Crystal  Space group  Theory  Reflectance (450 nm) [%]  Reflectance (550 nm) [%]  Reflectance (633 nm) [%]  Reflectance (650 nm) [%]
TaNbS  P4/nmm  r2SCAN meta-GGA  44  52  56  57
YRh4CuGa2  P4/mmm  r2SCAN meta-GGA  49  55  52  52
NdP  Fm-3m  r2SCAN meta-GGA  33  32  34  35
CaCu5-type Pt5Nd  -  r2SCAN meta-GGA  59  66  63  63
Pt4PdZr  Cmcm  r2SCAN meta-GGA  57  56  56  57
Al3Ga4Zn2  P3m1  r2SCAN meta-GGA  95  95  95  95
BiSn2Zn  R3m  r2SCAN+rVV10  76  71  77  78
AgSrBa  I4mm  r2SCAN meta-GGA  41  53  64  63
Pt3ZrCa2Si4  P-4m2  r2SCAN meta-GGA  49  52  57  57
Al3Pd2IrHf3  P-62m  r2SCAN meta-GGA  47  57  58  57
AlIr2TiCa  I-4m2  r2SCAN meta-GGA  52  46  50  50
AuNi3Sc4  R-3m  r2SCAN meta-GGA  36  34  39  41
Zn3Sr3Si2  Cmcm  r2SCAN meta-GGA  42  49  49  49
Ga5CuSc  P4/mmm  r2SCAN meta-GGA  67  66  66  65
Sn3Pd4Ba2  Cmce  r2SCAN meta-GGA  41  43  53  54
Sc2AsTe  P63/mmc  r2SCAN meta-GGA  35  34  36  37
AgCuSc  P4/nmm  r2SCAN meta-GGA  44  53  47  46
TiTa2W2Mo4  C2/m  r2SCAN meta-GGA  56  57  59  59
RhFe3  P4/mmm  r2SCAN meta-GGA  57  57  54  54
Ir3BaGe2  P6/mmm  r2SCAN meta-GGA  49  64  60  60
LaMgPtAl  Amm2  r2SCAN meta-GGA  55  56  56  56
ScY3Sr3Te8  R-3m  r2SCAN+rVV10  29  22  18  18
Al4Ni2ScY  Amm2  r2SCAN meta-GGA  51  53  56  57
NdLiGe  P-62m  r2SCAN meta-GGA  49  52  51  51